DFT results

Q: What does r2SCAN+rVV10 give for SrAs(101̄0) (P6̄2m) with a BaZrN₂(001) (P4/nmm) overlayer?
A: The interfacial work of separation is 0.667 J/m^2, the shortest interatomic distance across the interface is 2.89 Å and the interfacial dipole shift is -1.22 eV.

Q: What does r2SCAN+rVV10 with HSE06 band edges give for F-43m ZnTe(110) on F-43m CdS(110)?
A: The valence band discontinuity ΔEv (positive if higher in ZnTe) is 1.29 eV and the conduction band discontinuity ΔEc (positive if higher in ZnTe) is 1.21 eV.